According to HSE06 hybrid DFT, the point defect Si_Al (4-fold site) in La2Ag4ZnAl3 (C222, #21) (1/9 substitution) has a substitution energy of 0.0 eV.

According to evGW@r2SCAN, ordered Cs0.5Rb0.5Se3 (P1, #1) has a calculated bandgap of 2.9 eV.

According to DFT (PBEsol), the point defect Zn_Cu^{×} (site 2 of 3) in Ca2Cu4ZnGe3 (P-4m2, #115) (supercell size: 30 atoms, reference: pure elements) has a ΔE_f of -0.1 eV.

According to r2SCAN meta-GGA, the Ni3GeSe4(1 0 0) surface (I-42m, #121) (8.1-Å-thick slab) has an avg. NN distance r_NN of 2.293 Å, a film thickness measured between the outermost atomic centers of 7.737 Å and a shortest nearest-neighbor distance of 2.252 Å.

At the r2SCAN meta-GGA level, barium indium oxide (Ba2In2O5) (C2/m, #12) shows a formation energy from the elements of -2.3 eV/atom.

According to r2SCAN meta-GGA, the point defect Pt_Ni in a sheet of Sn2NiF6 (1/4 substitution) has a length of lattice vector a of 5.942 Å, a separation of the outermost nuclei along the surface normal of 1.846 Å, an average distance from the dopant site to its 6 nearest neighbors of 2.220 Å and a per-atom area change ΔA/A_0 of 2.756 %.

At the PET-OMat-S (machine-learned potential) level, Hf4Co2SnSb (P-1, #2) shows a bulk modulus B of 114 GPa.

According to HSE06 hybrid DFT, the Y2Se2Te(1 0 0) surface (Immm, #71) (8.4-Å-thick slab) has an avg. NN distance r_NN of 2.777 Å, a film thickness measured between the outermost atomic centers of 6.568 Å and a shortest nearest-neighbor distance of 2.638 Å.

At the r2SCAN meta-GGA level, V3Mo3Sn2 (R32) shows a length of lattice vector a of 7.095 Å and a c of 8.636 Å.

At the PET-OMat-S (machine-learned potential) level, the point defect V_Pt^{×} in Hf6PtBi (Pm-3, #200) (supercell size: 32 atoms, reference: pure elements) shows a ΔE_f of 4.8 eV.

At the HSE12s level, a 2D form of Hf2SnS6 (P-31m, #162) (3 layers thick) shows a calculated bandgap of 1.6 eV.

According to LAK, a neutral Cs vacancy in Cs2TcCl4I2 (I4/mmm) (36-atom cell) has a D(E) averaged from about 0.4 eV below to about 0.4 eV above E_F of 0.891 states/eV per atom.